Crystal, Space group, Functional, Result
ordered Hf0.5Zr2.5Zn2, P4/mmm, r²SCAN, G 49.9 GPa; elastic modulus (E) 130 GPa; negative ratio of transverse to axial strain 0.30; mass per unit volume 7.70 g cm⁻³; bulk modulus B 111 GPa; universal elastic anisotropy index 1.4
La6InSb, P4/mmm, r²SCAN, volume 32.1 Å^3/atom
CsGd2CuSeS3, Cmcm, r²SCAN+rVV10, avg. Bader vol. (Cs) 33.1 Å3; avg. Bader vol. (Gd) 17.0 Å3; avg. Bader vol. (Cu) 13.6 Å3; avg. Bader vol. (Se) 37.9 Å3; avg. Bader vol. (S) 27.5 Å3
C12H8Br2N2O2Os, Pc, r²SCAN+rVV10, volume 12.8 Å^3/atom